Computed values

hydroxylated monoclinic HfO2(-111), with 2.3 terminal OH and 2.3 bridging OH per nm², C atom (in C4H10O3P; bonded to 3 H and C) of reacted BuPO3H2 (split into C4H10O3P (on Hf) and H (on O)), coverage 0.76 per nm²; r2SCAN ΔSCF on r2SCAN+rVV10 geometries (remark: its lab check passed, but had no case like this; other products may be lower); C 1s BE (vs. E_vac of the adsorbate-free surface, one-point calibration to experiment) 290.36 eV
the reaction Cu(hfac)(cod)* → Cu(CF3C(O)CC(CF3)O)(cod)* + H* on Cu(111), cod: 1,5-cyclooctadiene, hfac: hexafluoroacetylacetonate; harmonic transition-state theory on r2SCAN+rVV10//rev-vdW-DF2 (remark: the same calculation in rev-vdW-DF2 missed its lab check on barriers; only an estimate, as no saddle converged); log10(k1/s⁻¹), forward step, T = 200 °C 5.8; log10(k1/s⁻¹), forward step, T = 300 °C 7.0; log10(k1/s⁻¹), forward step, T = 400 °C 8.0; log10 kb (s⁻¹ per site, unit coverages) at 300 °C 5.9; log₁₀ of the surface reaction probability per collision from the gas phase at 300 °C 0.0
an O vacancy with added 2 H near the interface of amorphous Al2O3 on amorphous InGaZnO4, 5.1 Å into the amorphous Al2O3 from interface 1; HISS (remark: one site in one model; shallow levels aren't counted; the passivant doesn't stay bonded at the defect); thermodynamically stable charge state with EF at the valence band maximum of amorphous InGaZnO4 4 e; q(EF = E_CBM), a-InGaZnO4 2 e
SrTiO3 (perovskite, 4 f.u. cell, 1 Zr in place of Ti), fully strained epitaxial (001) film on SrRuO3, P4 phase; r2SCAN+rVV10 (remark: not checked against measurements; functionals give different space groups; for one orientation of the dopants); normalized projection of the VBM onto O atoms 0.98; titanium character of the conduction-band-edge states 0.96
CH3CH(CH3)NCCH3 adsorbed on NiSi(111) exposing both Ni and Si atoms; r2SCAN+rVV10//rev-vdW-DF2 (remark: the same calculation in rev-vdW-DF2 missed its lab check); reaction energy to form it from the gases CH4, NH3 and H2 3.25 eV
hydrolytic scission of the Si–C bond of Si(OH)3–CH3, a molecular model of low-k organosilicate glass, promoted by ethylenediamine (EDA) in water, 1 M etchant, 3 more waters treated explicitly, associative channel; ωB97M-V/SMD//B3LYP-D4 (remark: this method missed its lab check); gas-phase electronic contribution to the activation free energy at 25 °C 97.8 kJ/mol; ΔΔG‡_solv (continuum model, 25 °C) -12.0 kJ/mol; vibrational zero-point term in the activation Gibbs energy at T = 25 °C 11.9 kJ/mol; thermal contribution to the activation enthalpy (excluding zero-point energy) at 25 °C -3.6 kJ/mol; entropy term (-TΔS) of the free energy barrier at 25 °C 59.3 kJ/mol
O-site vacancy in amorphous quaternary In–Ga–Zn–O, In:Ga:Zn = 4:2:3, 168-atom supercell, sample 3; HISS (remark: a learned potential made the glass; not checked against measurements; corrected for the glass's own relaxation); Ec − E(+2/0), lowest-energy site for each charge state -0.03 eV
MoOI3(ads) → MoI3(ads) + O(ads) on the Mo(110) surface; rev-vdW-DF2 (remark: this method missed its lab check; further bonds break past the saddle); barrier height from the adsorbed reactant to the transition state 0.07 eV
H-terminated Si(110) except at the reaction site, reaction Ge2H6(g) → GeH3* + GeH3* (dissociative adsorption) at two bonded surface atoms (bare Ge and bare Ge), 1.25 nm² surface cell; transition-state theory on HSE06-D3(BJ)//r2SCAN+rVV10 with a ωB97M-V cluster correction (remark: r2SCAN+rVV10 missed its lab check on barriers); log k (base 10, s⁻¹) referenced to the adsorbed state, T = 800 °C 8.4; log k (base 10, s⁻¹) referenced to the adsorbed state, T = 1000 °C 9.1
pristine Ru(0001), reaction Hf(NO3)4 → HfN4O12* (with its ring open) at a full inhibitor layer of bis(dimethylamino)dimethylsilane (bound by SiMe2(NMe2)2 → SiC6H17N2* + ½ H2; 1.9 per nm²), less one molecule per cell,, at a gas pressure of 10 Pa, in a 1.57 nm² simulation cell; transition-state theory on r2SCAN+rVV10 (remark: not checked against measurements; an upper limit; other bonds change too; with estimated vibrations); log10 of net reaction events per site per second at 150 °C, disregarding competing reactions 4.1; log10 of net reaction events per site per second at 250 °C, disregarding competing reactions 4.0; log10 of net reaction events per site per second at 350 °C, disregarding competing reactions 4.0
amorphous multicomponent oxide with In, Ga and Zn cations in a mole ratio of 3:2:1, nearest metal to an H on metal at interstitial H (charge -1); r²SCAN (remark: such values missed their lab check, which had only other elements; a learned potential made the glass; some sites aren't minima in HSE06; most sites probably have a lower form); mean abs(C_Q) of ¹¹⁵In over 4 sites where the atom is In 280 MHz; unsigned quadrupolar coupling C_Q of the ¹¹⁵In nucleus, lowest value among 4 sites where the species is In 175 MHz; largest ¹¹⁵In NMR quadrupolar coupling magnitude C_Q among 4 sites where the atom in question is indium 476 MHz; spread (1 s.d.) in the absolute value of the nuclear quadrupole coupling constant C_Q of ¹¹⁵In among 4 sites where the atom is indium 136 MHz
Rh(CH2CHCH2)(CO)2* + H* -> Rh(CO)2* + CH3CHCH2* on Rh (111); r2SCAN+rVV10//rev-vdW-DF2 (remark: this method puts whole depositions too far uphill; the slab's lower magnetic state isn't used); ΔrE for separately adsorbed species 0.16 eV
gas-phase protolysis Co(acac)2 + N2H4 → Co(NH2NH)(acac) + Hacac, Hacac: acetylacetone (enol), acac: acetylacetonate; ωB97X-D3(BJ) (remark: a ground state's spin is unsure); Co-N distance (new bond, first product) 1.83 angstrom; Co-N Mayer BO (bond formed, product 1) 1.11; Co Hirshfeld charge (first product) 0.38 e
lithium–niobium neutral-atom pair in isolation, lowest state found, referenced to the free atoms; scalar-relativistic PBE0 (remark: not checked against measurements); two-body interaction energy at 0.8 Å separation 67.46 eV; two-body interaction energy at 0.9 Å separation 43.30 eV; two-body interaction energy at 1 Å separation 27.82 eV; two-body interaction energy at 1.1 Å separation 17.94 eV; two-body interaction energy at 1.2 Å separation 11.75 eV; two-body interaction energy at 1.3 Å separation 7.929 eV
HfCl4 adsorbate on non-crystalline SiO2 with an areal density of 4.1 Si-CH3 groups per nm², adsorbed as the whole molecule, 0.69 per square nanometre; r2SCAN+rVV10 (remark: not checked against measurements; one small patch, and a learned potential made the glass; at best metastable, as a reacted form is lower in r2SCAN+rVV10); binding energy to the surface (negative if bound) -0.93 eV
lone manganese atom on a free-standing one-layer 1T-HfSe2 membrane with two Se vacancies, one in each face and as near each other as possible; rev-vdW-DF2 on r2SCAN+rVV10 geometries (remark: not checked against measurements; the top is a crossing of two electronic states; the empty opening is metastable; assumes that the spin changes freely); energy barrier for passing through the monolayer from the landing site 1.10 eV
amorphous multicomponent oxide with In, Ga and Zn cations in a mole ratio of 1:1:4, O atom (neighbours Ga at 1.85 Å (which has 4 O), Zn at 1.96 Å (3 O), Zn at 1.99 Å (3 O), Zn at 1.99 Å (4 O); 2.73 Å from the defect) at an O vacancy holding one H (charge +1; as H on metal; the missing O was bonded to 1 Ga and 3 Zn; nearest metals Ga at 1.7 Å, Zn at 1.9 Å, Zn at 2.5 Å, Zn at 2.6 Å and Zn at 3.2 Å); HSE06 ΔSCF on r2SCAN geometries (remark: not checked against measurements; a learned potential made the glass; includes a lasting rearrangement of the glass; without the cell's charged background, about 0.2 eV higher per unit of positive charge); EB(O 1s) − ⟨EB(O 1s, defect-free film)⟩ 0.25 eV
heterobilayer with MoS2 on top of polar CuInP2Se6, 2×2 stacked on 1×1, lattice mismatch accommodated by straining the polar layer, polarized away from MoS2 with its Cu on the far side; HSE06 on r2SCAN+rVV10 geometries (remark: not checked against measurements); calculated energy band gap 2.14 eV
Ge-substituted Pca2₁ ZrO2, 6.25% of cation sites, (111) film, εxx = εyy = -1%, single SQS cell (Zr30Ge2O64), lowest unconstrained switching pathway found, 32 f.u. switched; LDA (remark: not checked against measurements; the path passes a structure below both polar states); polarization switching barrier 3.2 meV per formula unit
amorphous multicomponent oxide with In, Ga and Zn cations in a mole ratio of 2:3:1, Ga atom (bonded to 5 O; 3.53 Å from the defect) at an O vacancy (charge 0; the missing O was bonded to 1 In and 2 Ga; nearest metals Ga at 1.4 Å, Ga at 1.7 Å, In at 2.3 Å, Ga at 3.5 Å and Zn at 3.6 Å); HSE06 on r2SCAN geometries (remark: such values missed their lab check; a learned potential made the glass); ⁷¹Ga C_Q 15.7 MHz
gaseous MgCl(OtBu), name: (tert-butoxo)chloromagnesium; ωB97X-D3(BJ); R_Mg–Cl 2.177 angstrom; R_Mg–O 1.753 angstrom; Cl–Mg–O angle 180 degrees
amorphous In-Zn oxide (In:Zn = 2:1), O atom (bonded to 2 In and 1 Zn; 3.34 Å from the defect) at an O vacancy holding two H (charge +2; as one H on metal and a hydroxyl; the missing O was bonded to 4 In; nearest metals In at 2.1 Å, In at 2.2 Å, In at 2.7 Å, In at 3.1 Å and In at 3.5 Å); LAK on r2SCAN geometries (remark: such values missed their lab check; a learned potential made the glass); electric quadrupole coupling constant C_Q of the O-17 nucleus 4.79 MHz
slab model of the orthorhombic Pca21 ZrO2 (111) surface (free-standing, 4 cation layers), polarized along c, with OH⁻ and H⁺ bound to the positive and negative surfaces respectively, each at a coverage of 1 per 46 Å²; LDA on r2SCAN+rVV10 geometries (remark: not checked against measurements); surface formation energy (mean of both faces, relative to the crystal and free H2O at 0 K) 1.10 J m⁻²; energy with respect to the bulk monoclinic (P21/c) phase and isolated H2O at 0 K 431.5 meV per cation; ΔE_bulk of the parent phase relative to the m-phase (P21/c) 40.1 meV per cation; reaction energy ΔE per +/− charge pair deposited on the surfaces of the adsorbate-free slab, with H2O as reactant (negative if downhill) -2.327 eV
amorphous GaZnO_x (Ga/Zn = 1/1), O atom (bonded to 2 Ga and 1 Zn at 1.83 to 1.98 Å), undefected host, quenched structure no. 2; r2SCAN with semicore states (remark: such values missed their lab check; a learned potential made the glass); electric quadrupole coupling constant C_Q of the O-17 nucleus 3.94 MHz